Simulation summary

| crystal | symmetry | functional | enthalpy of formation [eV atom⁻¹] |
|---|---|---|---|
| tetragonal YTi2Ni9 | P4/mmm | DFT-r2SCAN | -0.35 |